The removal of one surface atom as SiCl3(g) on Si(111)(2×2) + 10.4 Cl/nm², adsorbed on the bare adatom–rest-atom surface (in-plane supercell area: 1.53 nm2) was studied in HSE06//r²SCAN+rVV10 (remark: not checked against measurements; a rebuilt layer, which a real surface needn't reach; an upper bound), where its minimum removal energy over the sites sampled, any ligands coming from the surface equals 2.09 eV.

Within rev-vdW-DF2//r²SCAN+rVV10, the removal of one surface atom as ZrCl4(g) on 5.6 HCl/nm² adsorbed on hydroxylated monoclinic ZrO₂(001) with an initial bridging-OH coverage of 7.5 nm⁻² (in-plane supercell area: 1.07 nm2) (remark: not checked against measurements; a rebuilt layer, which a real surface needn't reach; an upper bound) is found to have a minimum removal energy over the sites sampled, any ligands coming from the surface of 4.62 eV.